DFT results

FeNb3(PO4)6 (R3, rhombohedral) by r²SCAN+U -> elastic constant (C11) 148 GPa, elastic constant (C12) 36.1 GPa, elastic constant (C13) 51.5 GPa, elastic constant (C33) 68.2 GPa, elastic constant (C44) 51.3 GPa, elastic constant (C14) -10.2 GPa
Fe2AsP3 (Pm) by r2SCAN meta-GGA -> elastic constant (C44) 107 GPa, elastic constant (C55) 197 GPa, elastic constant (C66) 194 GPa, elastic constant (C15) -2.3 GPa, elastic constant (C25) -1.8 GPa, elastic constant (C35) -7.8 GPa